First-principles data

| crystal | symmetry | theory | remark | magnetic moment [μB/atom] |
|---|---|---|---|---|
| VLi5Si2O8 | P2_1 | r2SCAN+U | the magnetic order is undecided | 0.12 |